DFT results

## Cd5S3SeTe (Imm2), (010) surface, 6.4 Å film
HISS results
valence band maximum below the vacuum level: 5.93 eV

## LiCaBi (No. 62), (100) surface plane, 7.7 Å film
HSE06 results
valence band maximum below the vacuum level: 3.85 eV